Computed values

crystal & space group & functional & remark & average volume per atom [Å³/atom] \\
\hline
tetragonal Ca-Au-In compound CaAu$_{2}$In$_{2}$ & I4/mmm & PET-OMat-S (machine-learned potential) & - & 24.4 \\
Rh5AgIn4 & P4/mmm & r2SCAN+rVV10 & - & 16.1 \\
tetragonal Ti-Al-Pb compound Ti$_{5}$AlPb$_{2}$ & I4/mcm & r2SCAN & - & 18.5 \\
tetragonal Y$_{3}$CBi & P4/mbm & r2SCAN & - & 23.7 \\
Mg2STe & I-42d & PET-OMat-S (machine-learned potential) & - & 28.2 \\
BaSn2Ge & I-42m & PBEsol & - & 28.1 \\
orthorhombic Fe-Mn-Co-Pt compound FeMn$_{4}$CoPt$_{4}$ & Amm2 & r2SCAN & doubtful & 14.4 \\
tetragonal Ti$_{2}$Rh$_{8}$Zn$_{3}$InGa$_{2}$ & I4/mmm & PET-MAD-S 1.6 (machine-learned potential) & - & 14.1 \\
tetragonal ordered Cs$_{0.5}$Li$_{0.5}$Cl & P4/nmm & r2SCAN & - & 28.5 \\
monoclinic Sn$_{3}$S$_{3}$Se$_{2}$Te & Cm & rVV10 & - & 26.4 \\
orthorhombic HfZr$_{2}$Au$_{2}$NiAl$_{3}$ & Amm2 & HSE06 & - & 17.5 \\
tetragonal Fe-Rh-Al compound FeRh$_{3}$Al$_{2}$ & P4/mmm & r2SCAN & - & 13.3 \\
CoPtPdNi5 & P4/mmm & MACE-MPA-0 (machine-learned potential) & - & 12.3 \\
tetragonal Cs$_{2}$TeCl$_{4}$I$_{2}$ & I4/mmm & WC & - & 36.2 \\
rhombohedral indium selenide In$_{3}$Se & R$\bar{3}$m & PBEsol & - & 25.9 \\
Mg2Cd2S3Se & Pmmm & LDA & - & 19.1 \\